Calculated properties

Task: estimate the r²SCAN result for SnPd14Cr in P4/mmm, No. 123.
Answer: average net Bader charge per Cr atom 1.04 e, average net Bader charge per Pd atom -0.14 e and average net Bader charge per Sn atom 0.95 e